Computed values

Calculations on $\mathrm{C_{Se}}$ in cristobalite-like germanium diselenide (I$\bar{4}$2d, #122) with DD-RSH-CAM (remark: a further charge may be stable) yield a max. stable charge state q of 0.00 e and a lowest stable charge state of -2 e.
With DFT (r2SCAN), we obtain for Pca2₁ HfO$_{2}$ with 6.25% B on cation sites, compensated by vacancies on 1.56% of O sites (fully relaxed Hf$_{30}$B$_{2}$O$_{63}$ supercell, one special quasi-random structure) (remark: not checked against measurements) a tr(ε$_{∞}$)/3 of 4.55.